DFT results

We ran HSE06 on r2SCAN geometries on an O atom (bonded to 1 Ga and 2 Zn; 3.25 Å from the defect) at an O vacancy holding one H (charge -1; as H on metal; the missing O was bonded to 1 In and 2 Ga; nearest metals Ga at 1.6 Å, In at 2.1 Å, Ga at 2.5 Å, Zn at 3.4 Å and In at 3.5 Å) in amorphous InGaZnO4 of low density (5.53 g/cm³) (remark: such values missed their lab check; a learned potential made the glass; metals trap two of the electrons, and in HSE06 such forms are almost never as stable as charge +1; includes a lasting rearrangement of the glass) and found that its nuclear quadrupole coupling constant C_Q of ¹⁷O is 4.43 MHz.